DFT results

Formula & Symmetry & System & Method & Remark & Result \\
\hline
BaHfNi$_{4}$Al$_{6}$ & #191 & +2.4% biaxial strain in the (0001) plane, other dimensions held & LDA & - & D(E) averaged from about 0.4 eV below to about 0.4 eV above E$_{F}$ 0.628 states/eV per atom \\
MgPb$_{2}$Zn$_{3}$S$_{6}$ & #123 & on the lattice of MgPb2Sn3S6 & PBE & doubtful & D(E) averaged from about 0.4 eV below to about 0.4 eV above E$_{F}$ 0.192 states/eV per atom \\
Re$_{2}$WMoTe$_{8}$ & #6 & - & rev-vdW-DF2 & - & D(E) averaged from about 0.4 eV below to about 0.4 eV above E$_{F}$ 0.407 states/eV per atom \\
Si$_{7}$C & #12 & - & GFN1-xTB (tight binding) & - & D(E) averaged from about 0.4 eV below to about 0.4 eV above E$_{F}$ 0.121 states/eV per atom \\
HfZr$_{2}$NbO$_{8}$ & #115 & - & LDA & doubtful & D(E) averaged from about 0.4 eV below to about 0.4 eV above E$_{F}$ 0.254 states/eV per atom \\
Ti$_{4}$Mo$_{4}$C$_{5}$ & #8 & +2% biaxial strain in the (010) plane & r²SCAN & - & D(E) averaged from about 0.4 eV below to about 0.4 eV above E$_{F}$ 0.504 states/eV per atom; total energy per atom referenced to zero strain 13.31 meV per atom; average of the two in-plane principal stresses (tension taken as positive) 8.578 GPa \\
ZrCo$_{6}$Ge$_{3}$Si$_{3}$ & #187 & - & LDA & - & D(E) averaged from about 0.4 eV below to about 0.4 eV above E$_{F}$ 0.694 states/eV per atom \\
MnSeTe & #14 & +2.4% uniaxial strain along [001] & LAK & - & D(E) averaged from about 0.4 eV below to about 0.4 eV above E$_{F}$ 0.504 states/eV per atom; spin polarisation of the electronic states near the Fermi level 10.90 %; largest local spin magnetic moment μ$_{spin}$ 3.994 Bohr magnetons \\
MgCd$_{2}$Mn$_{3}$Te$_{6}$ & #123 & at 3 GPa & SCAN & - & D(E) averaged from about 0.4 eV below to about 0.4 eV above E$_{F}$ 0.218 states/eV per atom; spin polarisation of the electronic states near the Fermi level 37.65 %; largest local spin magnetic moment μ$_{spin}$ 4.422 Bohr magnetons \\
Ga$_{6}$N$_{5}$As & #156 & - & PBEsol & - & D(E) averaged from about 0.4 eV below to about 0.4 eV above E$_{F}$ 0.119 states/eV per atom \\
MnNbS$_{4}$ & #38 & +2.4% biaxial strain in the (100) plane & LDA & doubtful & D(E) averaged from about 0.4 eV below to about 0.4 eV above E$_{F}$ 0.537 states/eV per atom \\
Fe$_{3}$CoPt$_{3}$Ni$_{5}$ & #25 & -1.5% biaxial strain in the (001) plane & PBE & - & D(E) averaged from about 0.4 eV below to about 0.4 eV above E$_{F}$ 0.878 states/eV per atom; spin polarisation of the electronic states near the Fermi level -52.32 %; largest local spin magnetic moment μ$_{spin}$ 2.983 Bohr magnetons; total energy per atom referenced to zero strain 5.126 meV per atom; average of the two in-plane principal stresses (tension taken as positive) -4.353 GPa \\
Lu2Ni3Si5 & Ibam & - & r²SCAN & - & D(E) averaged from about 0.4 eV below to about 0.4 eV above E$_{F}$ 0.257 states/eV per atom \\
RbAu$_{4}$Tl$_{6}$ & #187 & - & r²SCAN & doubtful & D(E) averaged from about 0.4 eV below to about 0.4 eV above E$_{F}$ 0.361 states/eV per atom \\
Si2HfCN2 & P3m1 & - & PBE & - & D(E) averaged from about 0.4 eV below to about 0.4 eV above E$_{F}$ 0.137 states/eV per atom \\
CoRh$_{2}$Ni$_{3}$Al$_{6}$ & #25 & - & AM05 & - & D(E) averaged from about 0.4 eV below to about 0.4 eV above E$_{F}$ 0.516 states/eV per atom; spin polarisation of the electronic states near the Fermi level -0.61 %; largest local spin magnetic moment μ$_{spin}$ 0.238 Bohr magnetons \\
Ga$_{4}$C & #166 & +1% biaxial strain in the (0001) plane & r²SCAN & - & D(E) averaged from about 0.4 eV below to about 0.4 eV above E$_{F}$ 0.221 states/eV per atom; total energy per atom referenced to zero strain 1.498 meV per atom; average of the two in-plane principal stresses (tension taken as positive) 1.259 GPa \\
SnGeSi2Se8 & Pmmm & - & PBE+D3 & - & D(E) averaged from about 0.4 eV below to about 0.4 eV above E$_{F}$ 0.505 states/eV per atom \\
W$_{2}$TiVO$_{8}$ & #71 & +2.4% biaxial strain in the (001) plane & r²SCAN & not the ground state & D(E) averaged from about 0.4 eV below to about 0.4 eV above E$_{F}$ 0.267 states/eV per atom; spin polarisation of the electronic states near the Fermi level 55.37 %; largest local spin magnetic moment μ$_{spin}$ 1.567 Bohr magnetons \\
TaMoSn2S8 & Pmm2 & +1% biaxial strain in the (010) plane & r2SCAN+D3(BJ) & - & D(E) averaged from about 0.4 eV below to about 0.4 eV above E$_{F}$ 0.330 states/eV per atom; total energy per atom referenced to zero strain 2.211 meV per atom; average of the two in-plane principal stresses (tension taken as positive) 1.691 GPa \\
GaAl$_{5}$N$_{3}$As$_{3}$ & #156 & on the lattice of GaAl5N3P3 & PBEsol & - & D(E) averaged from about 0.4 eV below to about 0.4 eV above E$_{F}$ 0.120 states/eV per atom; shear modulus (VRH average) 38.53 GPa; polycrystalline Young's modulus (Hill) 105.1 GPa; C$_{11}$ 176.7 GPa; C$_{12}$ 91.80 GPa; C$_{13}$ 104.0 GPa \\
TiVO$_{4}$ & #119 & started as Pmn21 & LDA & - & D(E) averaged from about 0.4 eV below to about 0.4 eV above E$_{F}$ 0.472 states/eV per atom; spin polarisation of the electronic states near the Fermi level 63.71 %; largest local spin magnetic moment μ$_{spin}$ 0.725 Bohr magnetons; E − E(P21/c) 21.47 meV per atom \\
Ta2C3 & Pnma & - & PBEsol & - & D(E) averaged from about 0.4 eV below to about 0.4 eV above E$_{F}$ 0.232 states/eV per atom \\
ZrNb$_{5}$N$_{6}$ & #65 & at 3 GPa & TPSS & - & D(E) averaged from about 0.4 eV below to about 0.4 eV above E$_{F}$ 0.436 states/eV per atom \\